Simulation summary

r²SCAN, against HSE06's band edges gives N on O's site in AgBiW2O8 (space group C2/m) a depth ΔE of the deepest defect level from the closer of E_c and E_v of 1.02 eV and a dopant acceptor ionisation energy from the valence-band edge of 1.02 eV.
r²SCAN+rVV10 gives Cu2MgSnSe4 (space group I-4) a minimum energy separation to the next conduction band for states near the CBM of 1.51 eV, an electron effective mass in the lightest direction of 0.09 m_e, an effective electron mass m_n* in the direction of largest mass of 0.09 m_e, an energy separation between the CBM and the opposite-spin conduction band edge of 0.00 eV, an energy separation to the next conduction band at the CBM of 1.59 eV and a minimum splitting between the top two valence bands near the VBM of 0.00 eV.